DFT-PBEsol predicts that the (100) surface of CdHgZn3Se5 [Imm2] (4.1 Å film) has an E_vac − E_CBM of 3.77 eV.
DFT-PBEsol gives a (100) slab of Cs2Sb [Pnma] (16.0 Å thick layer) an E_vac − E_CBM of 1.34 eV.
DFT (LDA) gives a two-dimensional structure of SbSe2 [C2/m] (1 monolayer) an E_vac − E_CBM of 4.06 eV.
DFT-PBEsol predicts that a (010) slab of CsTlCu2Cl4 [I222] (4.0 Å thick layer) has an E_vac − E_CBM of 2.53 eV.
r2SCAN+D3(BJ) gives a (010) slab of CdSnZnO3 [P21/m] (8.8 Å thick layer) an E_vac − E_CBM of 4.06 eV.
DFT-HSE06 predicts that a (11-20) slab of ordered AlAs0.25Sb0.75 [P3m1] (8.5 Å thick layer) has an E_vac − E_CBM of 3.63 eV.
DFT-PBEsol predicts that a (010) slab of BaMgF4 [Cmc21] (21.9 Å thick layer) has an E_vac − E_CBM of 1.35 eV.
DFT-r2SCAN gives a (11-20) slab of RaCd2As2 [P-3m1] (9.1 Å thick layer) an E_vac − E_CBM of 3.15 eV.
r2SCAN+D3(BJ) predicts that a sheet of Pd3V2S8 [P-3m1] (1 layer) has an E_vac − E_CBM of 5.16 eV.
DFT-PBEsol predicts that a (001) film of RbNaCdO2 (about 7 Å thick (on the ordered crystal's own axes)) has an E_vac − E_CBM of 2.36 eV.
DFT-HSE06 gives a (100) slab of Ba2TbNbO6 [I4/m] (11.9 Å thick layer) an E_vac − E_CBM of 2.05 eV.
DFT-PBEsol predicts that a (11-20) slab of InAl4As4Sb [R3m] (8.3 Å thick layer) has an E_vac − E_CBM of 4.22 eV.
HISS+SOC predicts that a (10-10) slab of InBiSe2 [R-3m] (6.1 Å thick layer) has an E_vac − E_CBM of 4.30 eV.
DFT-HSE06 predicts that a (100) slab of NaAlSe2 [I4/mcm] (11.3 Å thick layer) has an E_vac − E_CBM of 3.43 eV.
DFT-HSE06 predicts that the (001) surface of TlMnCl3 [Pnma] (7.2 Å film) has an E_vac − E_CBM of 2.62 eV.
DFT-PBEsol predicts that a (010) slab of Li3BrI2 [Imm2] (13.1 Å thick layer) has an E_vac − E_CBM of 2.41 eV.
vdW-DF3-opt2 gives a (100) slab of RbCaSb [P4/nmm] (16.0 Å thick layer) an E_vac − E_CBM of 2.71 eV.
DFT-r2SCAN predicts that a (11-20) slab of NiAs-type MgTe [P63/mmc] (12.5 Å thick layer) has an E_vac − E_CBM of 3.82 eV.
DFT-HSE06 predicts that the (100) surface of B5As3Sb2 [C2] (15.7 Å film) has an E_vac − E_CBM of 4.89 eV.
DFT-HSE06 predicts that a two-dimensional structure of BiSb2GaSe6 [Cm] (1 monolayer) (remark: doubtful) has an E_vac − E_CBM of 4.93 eV.
r2SCAN+D3(BJ) gives a two-dimensional structure of ZrS2 [R-3m] (1 monolayer) an E_vac − E_CBM of 5.24 eV.
PBEsol+D3 predicts that a (11-20) slab of Zn2In2O5 [R3m] (6.9 Å thick layer) has an E_vac − E_CBM of 4.80 eV.
SG4 predicts that a two-dimensional structure of BiSbSe3 [Pmn21] (3 monolayers) (remark: doubtful) has an E_vac − E_CBM of 4.10 eV.
DFT-HSE06 gives a (11-20) slab of α-Zr2N2S (7.2 Å thick layer) an E_vac − E_CBM of 2.96 eV.
PBEsol+D3(BJ) predicts that a (110) slab of KAg3Te2 [C2/m] (4.3 Å thick layer) has an E_vac − E_CBM of 2.42 eV.
DFT-PBEsol gives a (110) slab of LiCaCoH6 [F-43m] (4.7 Å thick layer) an E_vac − E_CBM of 2.38 eV.
rVV10 predicts that a two-dimensional structure of PuBr3-type NdBr3 (2 monolayers) has an E_vac − E_CBM of 6.15 eV.
DFT-PBEsol gives a (110) film of BaInTaO5 (about 11 Å thick (on the ordered crystal's own axes), with Ra for the outermost Ba) an E_vac − E_CBM of 2.60 eV.
TM gives a (100) slab of Sr2MgBi2 [Cmc21] (9.7 Å thick layer) an E_vac − E_CBM of 3.29 eV.
DFT-PBEsol gives the (001) surface of LiO2 [Pbca] (3.7 Å film) an E_vac − E_CBM of 5.31 eV.
WC gives a (110) slab of LaPtAs [I41md] (5.9 Å thick layer) an E_vac − E_CBM of 3.22 eV.
DFT (LDA) predicts that a (010) slab of Mg2CdTe3 [Cc] (20.5 Å thick layer) has an E_vac − E_CBM of 4.06 eV.